formula  symmetry  case  theory  Bader charge of As (mean over 4 atoms 4.0 Å from the defect's centre) [e]  Bader charge of Ga (mean over 2 atoms 4.0 Å from the defect's centre) [e]  Bader charge of As (mean over 2 atoms 4.3 Å from the defect's centre) [e]  Bader charge of As (one atom 4.8 Å from the defect's centre) [e]
zinc-blende gallium arsenide  F-43m  (H_i + O_As) complex, charge state +2  r2SCAN  -0.66  0.67  -0.65  -0.65